LiSbF6 (R-3): calculated and measured properties

Lattice constant c: calculated: PBEsol 5.617 Å; r2SCAN 13.62 Å | expt.: 13.6 Å (rhombohedral, single crystal, single-crystal X-ray diffraction)
Lattice constant a: calculated: PBEsol 5.177 Å | expt.: 5.18 Å (rhombohedral, single crystal, single-crystal X-ray diffraction)